trigonal BiInSnSe [P3m1] by HSE06+D3(BJ) -> computed band gap 0.27 eV
ScCu4Zn [F-43m] by PET-OMat-S (machine-learned potential) -> formation energy from the elements -0.22 eV/atom
Ce2O2S [P-3m1] by MACE-MPA-0 (machine-learned potential) -> average volume per atom 18.3 A^3/atom
TaRhNi4 [F-43m], +1.5% biaxial strain in the (001) plane, other dimensions held by DFT (r2SCAN) (remark: doubtful: two programs disagree under PBEsol) -> E_strain 9.683 meV per atom
orthorhombic Al2B3As3Sb2 [Imm2], pressurized to 16 GPa by r²SCAN+D4 (remark: doubtful: the result may owe much to the strain of another method's geometry) -> D(E) averaged from about 0.2 eV below to about 0.2 eV above EF 0.173 states/eV per atom
orthorhombic AlAg2La2 [Immm] by DFT (PBEsol) -> computed band gap 0.00 eV
hexagonal ordered RbGaSi0.5Ge0.5 [P-6m2], (0001) plane strained biaxially by +2% by MACE-MPA-0 (machine-learned potential) -> E_strain 7.034 meV per atom, average in-plane stress (σxx + σyy)/2 (tensile > 0) 1.763 GPa
MoV2C2 [R-3m] by hybrid DFT (HSE06) (remark: without LO-TO splitting) -> highest Γ-point phonon frequency 688 cm^-1
rhombohedral ordered InAs0.75Sb0.25 [R3m] by DFT-LDA -> average volume per atom 29.1 A^3/atom
tetragonal ordered Co2NiAl0.5In2.5 [I4/mmm] by BEEF-vdW -> formation energy from the elements 0.00 eV/atom
triclinic Mg3CaSb2N6 [P1] by optB86b-vdW -> computed band gap 1.50 eV
tetragonal ZnAg2Se4 [I41/a] by hybrid DFT (HSE06) -> formation energy from the elements -0.02 eV/atom